{"formula": "scandium cobalt boride Sc₂Co₂₁B₆", "sg": "No. 225", "case": "dilute limit of Cu doping", "xc": "r²SCAN", "remark": "it replaces Co; with a chemical potential of 0.0 eV for the replaced atom", "E_sol relative to the pure solute element [eV]": 0.20}
{"formula": "rock-salt CaS", "sg": "Fm-3m", "case": "(100) surface, ending in CaS over CaS, from the bulk band edges", "xc": "r²SCAN", "electron affinity (EA) [eV]": 2.25}
{"formula": "4H-SiC", "sg": "P63mc", "case": "W on C's site, site 2b at 1/3 2/3 0.44", "xc": "HSE06", "remark": "further charges may be stable", "free-to-bound emission linewidth at 300 K (hole capture in charge state 0) [eV]": 0.35}
{"formula": "Ga₂GeSe", "sg": "No. 122", "case": "vacant germanium site", "xc": "DD-RSH-CAM", "remark": "further charges may be stable", "(2+/0) charge transition level above the VBM [eV]": 0.30, "(2+/0) charge transition level below the CBM [eV]": 1.03, "(0/2-) charge transition level above the VBM [eV]": 0.79, "(0/2-) charge transition level below the CBM [eV]": 0.55}
{"formula": "hauerite (MnS₂)", "sg": "No. 205", "case": "neutral vacant sulfur site, S-rich limit", "xc": "r²SCAN", "unrelaxed defect formation energy [eV]": 1.72, "ΔM_net [μB]": 0.0}
{"formula": "Fe2TiO5", "sg": "Cmcm", "case": "(100) surface, ending in half a plane of Fe2TiO5 over Fe2TiO5, from the bulk band edges", "xc": "r²SCAN+U", "VBM depth below vacuum [eV]": 6.36}
{"formula": "PtS2", "sg": "R-3m", "case": "Pt vacancy", "xc": "r²SCAN+rVV10 with HSE06 band edges", "(2+/+) charge transition level above the VBM [eV]": 0.18, "(2+/+) charge transition level below the CBM [eV]": 1.58, "(+/0) charge transition level above the VBM [eV]": 0.52, "(+/0) charge transition level below the CBM [eV]": 1.24, "(0/-) charge transition level above the VBM [eV]": 1.24, "(0/-) charge transition level below the CBM [eV]": 0.52}
{"formula": "(11-20)-oriented Ca(OH)Cl surface", "sg": "No. 186", "case": "terminated by Ca(OH)Cl over Ca(OH)Cl, from the bulk band edges", "xc": "HSE06", "electron affinity (EA) [eV]": 0.61}
{"formula": "alpha-Al2O3", "sg": "R-3c", "case": "La on Al's site next to La on Al's site", "xc": "r²SCAN", "(2+/+) charge transition level above the VBM [eV]": -0.09, "(+/0) charge transition level above the VBM [eV]": 0.60, "(0/-) charge transition level above the VBM [eV]": 7.15}
{"formula": "Y3Zn4Ga4", "sg": "Immm", "case": "(100) surface, ending in Y3Zn4Ga4 over Y3Zn4Ga4", "xc": "r²SCAN", "specific surface energy [J/m2]": 1.48}
{"formula": "(010)-oriented GaP₃O₉ surface", "sg": "No. 14", "case": "terminated by O over PO, from the bulk band edges", "xc": "r²SCAN", "electron affinity (EA) [eV]": 3.56}
{"formula": "(10-10)-oriented hexagonal WO₃ surface", "sg": "No. 191", "case": "terminated by a half-occupied layer of WO over 2 O", "xc": "r²SCAN", "half the trace of the surface stress tensor (tensile positive) [N/m]": 1.0}
{"formula": "BeCdSn2As4", "sg": "I-4", "case": "Be vacancy, in the growth that favours it most", "xc": "r²SCAN+rVV10 with HSE06 band edges", "remark": "further charges may be stable", "E_form at the VBM (q = +2) [eV]": 1.96, "E_form at the VBM (q = 0) [eV]": 1.57, "E_form at the VBM (q = -1) [eV]": 1.75, "E_form at the VBM (q = -2) [eV]": 1.91}
{"formula": "CdInAsS", "sg": "No. 160", "case": "tin atom occupying an indium lattice site, at the chemical potential limit most favorable to the defect", "xc": "r²SCAN+rVV10 with HSE06 band edges", "formation energy ΔE_f with the Fermi level at the center of the bandgap [eV]": -0.18}
{"formula": "cadmium beryllium selenide CdBe₂Se₃", "sg": "No. 43", "case": "vacant beryllium site, 8a site at (0, 0, 0.5)", "xc": "r²SCAN with HSE06 band edges", "remark": "further charges may be stable", "(-/2-) charge transition level above the VBM [eV]": 1.14, "(-/2-) charge transition level below the CBM [eV]": 2.20}
{"formula": "Co₀.₂₅Ga₀.₇₅Pt₃", "sg": "No. 221", "case": "disordered solid solution", "xc": "r²SCAN", "ΔH_mix [meV per atom]": 14.3, "solid-solution interaction parameter W [eV per shared site]": 0.305, "net spin magnetic moment per atom [μB per atom]": 0.21, "mass per unit volume [g/cm3]": 18.25, "departure of the cell volume from Vegard's law (positive if larger) [%]": 0.1}